First-principles data

At the DFT-r2SCAN level, Fe4SiSb2 in I4/mcm shows a magnetization M of 1.2 μB/atom. According to r²SCANh, Ag15Ge2P15N32 in P2 has a magnetization M of 0.0 μB/atom. According to DFT-r2SCAN, Y12Co35PtB24 in Cmmm (remark: the magnetic order is undecided) has a magnetization M of 0.0 μB/atom. According to r²SCAN+rVV10, Ti2O3(HF)(OH)F·2H2O in P-1 has a magnetization M of 0.0 μB/atom. According to DFT-r2SCAN, TaN in Pm-3m has a magnetization M of 0.0 μB/atom. According to DFT-r2SCAN, ScMg2Ni in Cmcm has a magnetization M of 0.0 μB/atom. At the r²SCAN+rVV10 level, TiSi(P2O7)2 in P-3 shows a magnetization M of 0.0 μB/atom. According to DFT-r2SCAN, V5Mn4FeCu2 in Pmma (remark: the magnetic order is undecided) has a magnetization M of 0.1 μB/atom. According to DFT-r2SCAN, CaMgSi in P-62m has a magnetization M of 0.0 μB/atom. According to DFT-r2SCAN, Ag3Au6Zn in P2_1/m has a magnetization M of 0.0 μB/atom. At the DFT-r2SCAN level, Ca2Al2SiO7 in Cc shows a magnetization M of 0.0 μB/atom. At the DFT-r2SCAN level, InAlTiGeO6 in C2 shows a magnetization M of 0.0 μB/atom. According to r²SCAN+rVV10, W3TeS5 in Pm has a magnetization M of 0.0 μB/atom. According to r²SCANh, MgBe2Zn2Po5 in C2 has a magnetization M of 0.0 μB/atom. At the r²SCAN+rVV10 level, Na2ScHf2As3S2 in I4/mmm shows a magnetization M of 0.0 μB/atom. According to r²SCAN+U, CuMg4O5 in P1 (remark: the magnetic order is undecided) has a magnetization M of 0.1 μB/atom. According to DFT-r2SCAN, TiB2O5 in P21/c has a magnetization M of 0.0 μB/atom. At the r²SCAN+rVV10 level, Zn3(OH)2S2 in Fdd2 shows a magnetization M of 0.0 μB/atom. At the DFT-r2SCAN level, h-BN-type MgO shows a magnetization M of 0.0 μB/atom. At the DFT-r2SCAN level, V6Mo5Ru in Immm shows a magnetization M of 0.0 μB/atom. At the DFT-r2SCAN level, Ru3SeS5 in P2_1 shows a magnetization M of 0.0 μB/atom. According to DFT-r2SCAN, Mn5Ga2N in Cmmm has a magnetization M of 0.4 μB/atom. At the HSEsol level, Ag7MnTiV7O8F32 in P1 (remark: the magnetic order is undecided) shows a magnetization M of 0.1 μB/atom. At the HSEsol level, Zn29PtTe24S6 in C2 (remark: the magnetic order is undecided) shows a magnetization M of 0.0 μB/atom.